Q: What does a mean-field microkinetic model on rev-vdW-DF2 (worse than guessing on published processes) give for thermal ALD of copper on copper (111) from the amidinate precursor [Cu(iPr-amd)]2 with CH3CH2OH as the second reactant (doses: 10 Pa for 2 s then 100 Pa for 10 s, with 5 s purges, iPr-amd: N,N'-diisopropylacetamidinate) (remark: this model missed its lab check; the precursor already loosens a ligand as it lands; the model has no sink for the precursor's carbon, so any that stays limits growth; unlimited, CVD-like growth from an endless supply of gas)?
A: The net GPC (Cu, 100 °C) is 8.4 atoms/nm², the net GPC (Cu, 200 °C) is 250 atoms/nm² and the net GPC (Cu, 300 °C) is 4300 atoms/nm².